Calculated properties

DFT-r2SCAN run on S substituting for Si at the metastable form of the coincidence interface of Si-terminated NiSi2(111) with N-terminated TiN(111), area per solute 0.88 nm², supercell with 7:12 surface cells, rotation angle 10.9°, in-plane strains in TiN of -2.8% and -2.8% (remark: this method missed its lab check; an idealized interface, with no sites tried inside the TiN; the clean interface may be only metastable; the conductor would break within itself first; the fracture surfaces are metastable) finished: change in ideal work of separation per segregant atom, Rice-Wang thermodynamic model, segregant on the NiSi₂ fracture surface (negative if embrittling) = -1.78 eV, ΔW_sep (solute on the NiSi₂ fracture surface) = -0.32 J m⁻²